{"compound": "CsRbZn2Br6", "space_group": "P-6m2, No. 187", "method": "RPBE", "shear modulus (Hill average) [GPa]": 4.50, "Young's modulus (Hill average) [GPa]": 12.26, "highest zone-centre vibration of the computed cell [cm⁻¹]": 179.4, "energy of mixing from CsZnBr3 and RbZnBr3 in the P63/mmc structure [meV/atom]": 1.242, "Poisson's ratio (Hill average)": 0.363}